DFT results

formula	symmetry	case	functional	remark	result
Al2OSc6	#225	substitutional S impurity at the O site (SO), 1 in 4	hybrid DFT (HSE06)	-	substitution energy 2.94 eV
Ga6Al2NP7	Pm	neutral Ga vacancy (site 4 of 6), 32-atom cell	rMS-RPBEl	doubtful: the moment doesn't fit the electron count, so bands are partly filled on this k-mesh	net spin moment of the cell 1.667 μB; largest spin moment on one atom 0.536 μB
Ta2Mo3	P4/mmm	Nb substituting for Mo (site 2 of 4), 8.33% Nb	DFT (r2SCAN)	-	lattice constant a 3.204 Å; lattice constant c 16.11 Å; mean distance from the doped site to its 8 nearest neighbours 2.811 Å; change in volume per atom 0.584 %
Al6Ba2CuPd	#166	substitutional La impurity at the Ba site (LaBa), 1 in 8	DFT (r2SCAN)	-	lattice constant a 6.600 Å; lattice constant c 17.91 Å; mean distance from the doped site to its 22 nearest neighbours 3.771 Å; change in volume per atom -1.083 %
AgLa5Zn4	#123	(110) surface plane, 5.3 Å film	HSE12s	doubtful: the cells may differ in a second way, such as a distortion that only some of them made, so their differences needn't come from the stated change	density of states within about 0.2 eV of the Fermi level 1.226 states/eV per atom
CoPtSe4	C2/m	sheet, 1 layer	r²SCAN+rVV10	-	work function 5.76 eV
RhCoNiAl3	P4mm	-	PBEsol+DMFT	-	largest lasting moment of a d shell in the paramagnet 0.294 μB; largest instantaneous moment of a d shell 1.345 μB
H4MgSr	#36	(010) surface plane, 6.6 Å film	sX-LDA	-	ionization energy 5.84 eV
Br3CsLi2	#115	substitutional Te impurity at the Br site (TeBr) (4-fold site), 1 in 24	hybrid DFT (HSE06)	-	substitution energy 3.11 eV
KO	#64	(110) surface plane, 9.6 Å film	hybrid DFT (HSE06)	-	ionization energy 3.13 eV
AgAl6	#139	neutral vacant Al site (VAl) (site 3 of 3), 35-atom cell	hybrid DFT (HSE06)	-	density of states within about 0.4 eV of the Fermi level 0.293 states/eV per atom
HfMg2O4	#12	(110) surface plane, 12.6 Å film	hybrid DFT (HSE06)	-	surface energy 1.47 J/m2
ordered Cd0.75Zn0.25S0.75Te0.25	#8	(010) surface plane, 4.1 Å film	hybrid DFT (HSE06)	-	theoretical band gap 3.35 eV
ordered Hf0.5Zr0.5VSe4	#12	two-dimensional (2D) nanosheet, 1 layer	HSE06+D3(BJ)	-	largest spin moment on one atom 1.631 μB
Cl2OOs	#71	two-dimensional (2D) nanosheet, 2 layers	r²SCAN+D3(BJ)	-	cleavage energy 0.29 J/m2
AsPdRh	#189	(10-10) surface plane, 11.1 Å film	mBEEF	-	theoretical band gap 0.00 eV
Au5InPd6	#71	neutral In-on-Pd antisite (InPd) (next to 6 Au, 2 In and 4 Pd), 36-atom cell	DFT (r2SCAN)	-	mean outward shift of the defect site's first shell of neighbours 0.031 Å; largest shift of a host atom 0.169 Å
Co2Ni4Pt3	#12	(001) surface plane, 11.1 Å film	EAM (force field)	-	surface energy 2.40 J/m2
gray tin (Sn)	-	Te substitutional (TeSn), 1 in 32	optB86b-vdW	-	substitution energy 0.80 eV
Cu3VSTe3	R3m	-	DFT (r2SCAN)	-	mean electron mass 1.58 m_e
BaHfAs2O8	P-3	Ge substituting for As, 1 in 6	WC	doubtful: it includes the strain energy of another functional's geometry	substitution energy 0.53 eV
Ba3Cu2Pt7	#166	neutral Pt-on-Cu antisite (PtCu), 36-atom cell	DFT (r2SCAN)	-	mean outward shift of the defect site's first shell of neighbours 0.070 Å; largest shift of a host atom 0.081 Å
AlNi8	#139	neutral vacant Ni site (VNi) (next to 1 Al and 11 Ni), 27-atom cell	HISS	-	net spin moment of the cell 17.88 μB; largest spin moment on one atom 0.964 μB
N7Ti3Zr4	#2	substitutional Fe impurity at the Ti site (FeTi) (site 2 of 2), 1 in 6	DFT-LDA	-	density of states within about 0.4 eV of the Fermi level 0.379 states/eV per atom; spin polarisation near the Fermi level -9.79 %; net spin moment of the cell 3.284 μB; largest spin moment on one atom 3.225 μB
CoSe2	-	(001) film, about 10 Å thick, with S for the outermost Se	DFT-LDA	-	work function 5.20 eV
IrSn4	Ccce	(010) surface, 17.2 Å film	vdW-DF-cx	doubtful	density of states within about 0.2 eV of the Fermi level 0.341 states/eV per atom
Al5Ti2Zr	#12	-	BLYP	-	density of states within about 0.4 eV of the Fermi level 0.520 states/eV per atom
AsNbSe5	-	substitutional Ti impurity at the Nb site (TiNb) in a sheet, 1 in 4	HSE12s	doubtful	work function 4.88 eV
K2SiH6	P-3m1	(11-20) surface, 7.9 Å film	PET-OMAD-S (machine-learned potential)	-	surface energy 0.42 J/m2
PbZnSe2	P63mc	Ag substituting for Pb, 1 in 8	r²SCAN+rVV10	-	theoretical widest gap near the Fermi level 0.980 eV; theoretical gap between filled and empty levels 0.000 eV
VWCr2	Fm-3m	-	r²SCAN+rVV10	doubtful: it includes the strain energy of another functional's geometry	energy of formation 0.06 eV/atom
InNi8Sn2	#71	neutral In-on-Sn antisite (InSn), 33-atom cell, from the pure elements	DFT (PBEsol)	-	defect formation energy 0.54 eV